Computed values

When cubic BN (F-43m) doped with Si on 1.56% of the N sites (1.3×10²¹ cm⁻³) (periodic impurity array (q = 0), undoped r2SCAN latt. params., site sym. 3m, w/o SOC) is calculated with LAK on r2SCAN geometries (remark: not checked against measurements; another form is close in energy, and other methods may prefer it), the theoretical first moment of the lowest minority-spin in-gap impurity band above the VBM is 1.72 eV, the theoretical low-energy edge of the first minority-channel impurity band in the forbidden gap, referenced to the valence band edge is 1.54 eV, the theoretical upper edge of the lowest impurity band for minority spin in the forbidden gap relative to the valence-band top is 1.94 eV, the filling fraction of the lowest-lying minority-spin impurity band within the gap is 100 %, the PDOS weight on Si of the lowest minority-spin in-gap impurity state is 27 % and the projection of the lowest minority-spin in-gap impurity band onto the atoms adjacent to Si is 33 %.

We ran LAK on r2SCAN geometries on 4H-SiC (space group P6₃mc) in which Zn replaces 6.25% of the Si atoms (3.0×10²¹ cm⁻³) (periodic supercell, dopant charge state q = 0, h site next to 4 C, undoped r2SCAN cell parameters, site point group 3m, SOC not included) (remark: not checked against measurements; another form is close in energy, and other methods may prefer it; its carriers are neither clearly free nor bound; the valence band edge is ill-defined) and found that its theoretical first moment of the lowest minority-spin in-gap impurity band above the VBM is 0.14 eV, its theoretical low-energy edge of the first minority-channel impurity band in the forbidden gap, referenced to the valence band edge is -0.12 eV, its theoretical upper edge of the lowest impurity band for minority spin in the forbidden gap relative to the valence-band top is 0.92 eV, its filling fraction of the lowest-lying minority-spin impurity band within the gap is 78 %, its PDOS weight on Zn of the lowest minority-spin in-gap impurity state is 19 % and its projection of the lowest minority-spin in-gap impurity band onto the atoms adjacent to Zn is 44 %.